Within DFT (r2SCAN), TiMo3 (R-3m) (-1.5% biaxial strain in the (11-20) plane) is found to have a density of states within about 0.2 eV of the Fermi level of 0.781 states/eV per atom, a mean Fermi velocity of 5.400 10⁵ m/s, an energy relative to the unstrained cell of 8.149 meV/atom and a mean in-plane stress, positive in tension of -5.348 GPa.